RbPaSe3 (space group R-3m) by r2SCAN+rVV10 → net magnetization 0.00 μB/atom
K6Sb7As7 (space group P3) by GGA-PBE → formation energy from the elements -0.30 eV per atom
EuAlH5 (space group P21) by r2SCAN meta-GGA → atomic volume 9.9 Å3/atom
GaTeBr (space group Pnnm) by DD-r2SCANH with spin-orbit coupling → computed bandgap 3.11 eV
corundum-type Mg4Ta2O9 by r2SCAN meta-GGA → computed direct gap E_g^dir 4.85 eV
BeB2O4 (space group Pna21) by r2SCAN meta-GGA → formation energy from the elements -2.67 eV per atom
Fe2O3 (space group P1) by r2SCAN+U → formation energy from the elements -1.62 eV per atom; vs experiment: Fe2O3 (α, R-3c): formation enthalpy -824.2 kJ/mol (298 K)
U4CPS2 (space group R-3m) by HSE06 hybrid DFT → atomic volume 20.6 Å3/atom
BaLa2PdO5 (space group P4/mbm) by r2SCAN+rVV10 → atomic volume 15.4 Å3/atom
MnFeGaO4 (space group Cm) by r2SCAN+U → density ρ 5.34 g cm⁻³, formation energy with respect to competing phases 53 meV atom⁻¹, DOS(E_F) 0.03 per eV per atom
Th3Fe4Ge4 (space group I4/mmm) by r2SCAN meta-GGA → net magnetization 0.00 μB/atom
LiIrB (space group Fddd) by GGA-PBE → incompressibility 156 GPa
Sc6Hg2B (space group P-3m1) by r2SCAN meta-GGA → atomic volume 20.8 Å3/atom
Nb2Rh6B (space group P63mc) by r2SCAN meta-GGA → formation energy from the elements -0.54 eV per atom
Ti2Nb2AlC3 MAX phase by r2SCAN meta-GGA → atomic volume 12.6 Å3/atom
antiperovskite Mn3PtN (space group Pm-3m) by r2SCAN meta-GGA → net magnetization 0.00 μB/atom
FeVF6 (space group Imma) by r2SCAN+U → atomic volume 17.4 Å3/atom
S3O4Br6 (space group C2) by r2SCAN+D4 → atomic volume 25.9 Å3/atom
Sr2NiH2O2 (space group I4/mmm) by r2SCAN linear response → width of the magnon spectrum calculated by linear response 552 meV, Weiss temperature from linear-response exchange parameters -1032 K, magnon velocity v_m calculated by the linear-response method 209.6 km/s, molecular-field Néel point from a linear-response calculation 1191 K
CaNiO2 (space group R-3m) by r2SCAN+U → atomic volume 11.1 Å3/atom
Gd3MnI3 (space group P21/m) by GGA-PBE → atomic volume 33.8 Å3/atom
CeCu2Si2 (space group I4/mmm) by r2SCAN meta-GGA → computed bandgap 0.00 eV; vs experiment: band gap 0 eV (a metal, no gap)
LuCoSi (space group P4/nmm) by r2SCAN meta-GGA → atomic volume 16.2 Å3/atom
Li4AlNbO6 (space group C2) by r2SCAN meta-GGA (remark: the crystal is unstable) → oxidative stability limit versus lithium 3.02 V, reduction potential vs. Li 1.50 V, span of the voltage stability range referenced to Li 1.52 V